1. alpha-silver orthovanadate: perturbation theory (r2SCAN) optical dielectric constant (AMSET input) 5.7
2. BiRhTe (P213, No. 198): perturbation theory (r2SCAN) optical dielectric constant (AMSET input) 31.9
3. W3Se5S (C2/m), temperature: 300, bands: hse06, carriers: holes, doping: 19: perturbation theory (r2SCAN) optical dielectric constant (AMSET input) 11.5
4. Al2TeSe4 (I4/m, No. 87): perturbation theory (r2SCAN) optical dielectric constant (AMSET input) 7.6
5. KSb3O4Cl2 (Amm2, No. 38): perturbation theory (r2SCAN) optical dielectric constant (AMSET input) 4.8
6. Na2SnS3 (Cmc21): perturbation theory (r2SCAN) optical dielectric constant (AMSET input) 3.8
7. BiGaO3 (Pcca): perturbation theory (r2SCAN) optical dielectric constant (AMSET input) 4.8
8. InGeO3 (P-31m, No. 162): perturbation theory (r2SCAN) optical dielectric constant (AMSET input) 3.8
9. silver metagermanate (P212121, No. 19): perturbation theory (r2SCAN) optical dielectric constant (AMSET input) 5.4
10. tetragonal dicopper sulfide, temperature: 900, bands: hse06, carriers: electrons, doping: 19: perturbation theory (r2SCAN) optical dielectric constant (AMSET input) 11.7
11. mercury thioindate thiospinel: perturbation theory (r2SCAN) optical dielectric constant (AMSET input) 7.6
12. La3Cu3Sb4 (I-43d): perturbation theory (r2SCAN) optical dielectric constant (AMSET input) 21.7
13. BaIn2Sb4 (Pnma, No. 62), temperature: 900, bands: hse06, carriers: holes, doping: 19: perturbation theory (r2SCAN) optical dielectric constant (AMSET input) 19.7
14. MgBeSi2As4 (I-4), temperature: 900, bands: hse06, carriers: holes, doping: 19: perturbation theory (r2SCAN) optical dielectric constant (AMSET input) 9.4
15. germanium(IV) selenide (Fdd2, No. 43): perturbation theory (r2SCAN) optical dielectric constant (AMSET input) 5.7
16. CuGa2AsTe2 (I-4m2, No. 119), temperature: 300, bands: hse06, carriers: holes, doping: 19: perturbation theory (r2SCAN) optical dielectric constant (AMSET input) 12.3
17. CdIn2GeN4 (I-42m, No. 121): perturbation theory (r2SCAN) optical dielectric constant (AMSET input) 7.8
18. Mg2ZnO3 (P-3m1, No. 164), temperature: 300, bands: hse06, carriers: electrons, doping: 19: perturbation theory (r2SCAN) optical dielectric constant (AMSET input) 3.5
19. Mg5SeS4 (R-3m, No. 166), temperature: 900, bands: hse06, carriers: electrons, doping: 19: perturbation theory (r2SCAN) optical dielectric constant (AMSET input) 5.1
20. tripotassium arsenide (P63/mmc, No. 194): perturbation theory (r2SCAN) optical dielectric constant (AMSET input) 6.2
21. Cu2BeGeS4 (I-4), temperature: 600, bands: hse06, carriers: holes, doping: 19: perturbation theory (r2SCAN) optical dielectric constant (AMSET input) 7.9
22. CdBeS2 (Pna21, No. 33): perturbation theory (r2SCAN) optical dielectric constant (AMSET input) 5.3
23. MgZnS2 (Pna21, No. 33), temperature: 300, bands: hse06, carriers: holes, doping: 19: perturbation theory (r2SCAN) optical dielectric constant (AMSET input) 4.5
24. strontianite (strontium carbonate) (Pnma, No. 62): perturbation theory (r2SCAN) optical dielectric constant (AMSET input) 2.6